{"formula": "MnNi6Al(112) slab", "sg": "P4/mmm", "xc": "r2SCAN", "surface energy [J/m2]": 2.14}
{"formula": "gupeiite (Fe3Si)", "case": "(110)-oriented surface", "xc": "r2SCAN", "surface energy [J/m2]": 2.13}
{"formula": "CrFe3(111) slab", "sg": "Pm-3m", "xc": "r2SCAN", "surface energy [J/m2]": 2.27}
{"formula": "SrAl4O7(100) slab", "sg": "C2/c", "xc": "r2SCAN", "surface energy [J/m2]": 1.24}